DFT results

compound & space group & theory & valence-band hole effective mass within the ab plane [m_e] & hole eff. mass (c direction) [m_e] \\
\hline
tetragonal CdAu$_{2}$I$_{4}$ & I$\bar{4}$ & r2SCAN+rVV10 & 1.1 & 0.93 \\